DFT results

Q: What does r²SCAN give for hexagonal Sc₅Rh₂ (P6₃/mmc)?
A: The volume is 20 Å³ per atom.

Task: estimate the r²SCAN result for a (1 0 0) slab of triclinic La₁₇Sn₆RuO₃₆ (P1) (remark: may be polar).
Answer: surface energy 0.7 J/m²